Calculated properties

Crystal, Space group, Method, Wavelength of the dip in reflectivity [nm], Reflectivity at the dip [%]
Ca₂CuZn₄Si₃, P4̄m2, r²SCAN, 680, 39
ScIn, P4/mmm, r²SCAN, 650, 45